First-principles data

supported W_2 cluster on bare β-phase Si3N4(0001), lowest-energy structure found, unreacted with the surface by DFT-PBEsol (remark: the same calculation in r2SCAN+rVV10 missed its lab check; an atom lies within the surface; rests on an intact structure that is metastable against reacting with the surface; the surface is metastable, as it has a lower form) => binding energy per atom against isolated adatoms (positive if bound) 0.28 eV, energy to detach one atom as an isolated adatom 0.56 eV, energy per atom relative to the bulk metal 1.45 eV, binding energy per atom against free atoms (positive if bound) 7.70 eV